Crystal	Symmetry	Method	Result
zircon-type LaPO₄	-	r2SCAN	nearest neighbours (P–O) 1.54 Å; nearest neighbours (La–O) 2.48 Å
Y₂TiIr₃Si₄	P4̄m2, tetragonal	r2SCAN	nearest neighbours (Ir–Si) 2.40 Å; nearest neighbours (Ti–Si) 2.53 Å; nearest neighbours (Y–Si) 3.07 Å
FeIrBr₆	P3̄1c, trigonal	r²SCAN+U+rVV10	nearest neighbours (Ir–Br) 2.49 Å; nearest neighbours (Fe–Br) 2.55 Å
C24H24Cl6Cu2N4O8	P-1	r²SCAN+rVV10	nearest neighbours (Cu–O) 1.97 Å
C₉H₁₃NO₆S	P2₁, monoclinic	r²SCAN+rVV10	nearest neighbours (H–O) 0.97 Å; nearest neighbours (H–N) 1.03 Å; nearest neighbours (C–H) 1.08 Å; nearest neighbours (C–O) 1.22 Å; nearest neighbours (C–C) 1.39 Å; nearest neighbours (O–S) 1.45 Å
BaSr₃Pu₂N₆	C2/m, monoclinic	r2SCAN	nearest neighbours (Pu–N) 2.01 Å; nearest neighbours (Sr–N) 2.42 Å; nearest neighbours (Ba–N) 2.68 Å
Fr₃Pb₂F₇	I4/mmm, tetragonal	r2SCAN	nearest neighbours (Pb–F) 2.40 Å; nearest neighbours (Fr–F) 2.96 Å
RaU(PO₄)₂	C2/c, monoclinic	r²SCAN+U	nearest neighbours (P–O) 1.54 Å; nearest neighbours (U–O) 2.34 Å; nearest neighbours (Ra–O) 2.85 Å
La₃SiBr₃	I4₁32, cubic	r²SCAN+rVV10	nearest neighbours (La–Si) 2.94 Å; nearest neighbours (La–Br) 3.14 Å
Cr₂WF₈	P1̄, triclinic	r²SCAN+U	nearest neighbours (W–F) 1.94 Å; nearest neighbours (Cr–F) 2.00 Å
Sr3CaAl8	R3m	r2SCAN	nearest neighbours (Al–Al) 2.87 Å; nearest neighbours (Sr–Al) 3.36 Å; nearest neighbours (Ca–Al) 3.37 Å
HfZrGe	I4/mmm	r2SCAN	nearest neighbours (Hf–Hf) 2.78 Å; nearest neighbours (Zr–Ge) 2.81 Å
TlV5S8	Cm	r2SCAN	nearest neighbours (V–S) 2.29 Å; nearest neighbours (Tl–S) 3.23 Å
C₁₆H₂₄CoN₂O₁₄S₂	P1̄, triclinic	r²SCAN+rVV10	nearest neighbours (Co–O) 2.05 Å
CaTi₃O(PO₄)₃	P2₁/m, monoclinic	r²SCAN+U	nearest neighbours (P–O) 1.51 Å; nearest neighbours (Ti–O) 1.88 Å; nearest neighbours (Ca–O) 2.38 Å
H₂Te₂O₃F₄	Fdd2, orthorhombic	r²SCAN+rVV10	nearest neighbours (H–O) 0.99 Å; nearest neighbours (H–F) 1.61 Å; nearest neighbours (Te–O) 1.90 Å; nearest neighbours (Te–F) 1.96 Å
C2H9AsN4O4S	P-1	r²SCAN+rVV10	nearest neighbours (H–N) 1.01 Å; nearest neighbours (H–O) 1.01 Å; nearest neighbours (C–N) 1.31 Å; nearest neighbours (As–O) 1.66 Å; nearest neighbours (C–S) 1.69 Å
C₂₁H₂₁OP	R3, rhombohedral	r²SCAN+rVV10	nearest neighbours (C–H) 1.08 Å; nearest neighbours (C–C) 1.39 Å; nearest neighbours (P–O) 1.50 Å
RbU₂Se₅	Immm, orthorhombic	r²SCAN+rVV10	nearest neighbours (U–Se) 2.73 Å; nearest neighbours (Rb–Se) 3.54 Å
Co3NiRh4	I4/mmm	r2SCAN	nearest neighbours (Co–Rh) 2.58 Å; nearest neighbours (Ni–Rh) 2.58 Å
LiPaZrS₄	Imma, orthorhombic	r2SCAN	nearest neighbours (Li–S) 2.46 Å; nearest neighbours (Zr–S) 2.61 Å; nearest neighbours (Pa–S) 2.72 Å
Ag₈Se₆S	Pm3̄, cubic	r²SCAN+rVV10	nearest neighbours (Se–Se) 2.42 Å; nearest neighbours (Ag–Se) 2.66 Å; nearest neighbours (Ag–S) 2.67 Å
Co₂CrAl	P4/mmm, tetragonal	r2SCAN	nearest neighbours (Co–Cr) 2.43 Å; nearest neighbours (Co–Al) 2.49 Å
LaGaAl₂	Cmcm, orthorhombic	r2SCAN	nearest neighbours (Al–Al) 2.73 Å; nearest neighbours (Ga–Al) 2.74 Å; nearest neighbours (La–Ga) 3.20 Å
Cs₂LiScBi₂	Ibam, orthorhombic	r²SCAN+rVV10	nearest neighbours (Sc–Bi) 2.93 Å; nearest neighbours (Li–Bi) 3.04 Å; nearest neighbours (Cs–Bi) 3.86 Å
Cd₃PuO₆	R3̄, rhombohedral	r2SCAN	nearest neighbours (Pu–O) 2.01 Å; nearest neighbours (Cd–O) 2.18 Å
Mg₂NbRh₅B₂	P4/mbm, tetragonal	r2SCAN	nearest neighbours (Rh–B) 2.17 Å; nearest neighbours (Nb–Rh) 2.64 Å; nearest neighbours (Mg–B) 2.71 Å
KCo2SbCl8	R-3	r²SCAN+U+rVV10	nearest neighbours (Co–Cl) 2.20 Å; nearest neighbours (Sb–Cl) 2.66 Å; nearest neighbours (K–Cl) 3.57 Å
RbBaZn2F8	I-4	r2SCAN	nearest neighbours (Zn–F) 1.85 Å; nearest neighbours (Ba–F) 2.66 Å; nearest neighbours (Rb–F) 2.80 Å
Ta5Nb2Ni6	R-3m	r2SCAN	nearest neighbours (Ni–Ni) 2.41 Å; nearest neighbours (Ta–Ni) 2.55 Å; nearest neighbours (Ta–Ta) 2.65 Å; nearest neighbours (Nb–Ni) 2.80 Å
Ba₂CaPd₄In₃	P4̄m2, tetragonal	r2SCAN	nearest neighbours (Pd–In) 2.70 Å; nearest neighbours (Ca–Pd) 2.87 Å; nearest neighbours (Ba–Pd) 3.51 Å
Sr₂CaAl₂Sb₄	C2/m, monoclinic	r²SCAN+rVV10	nearest neighbours (Al–Sb) 2.61 Å; nearest neighbours (Ca–Sb) 3.14 Å; nearest neighbours (Sr–Sb) 3.39 Å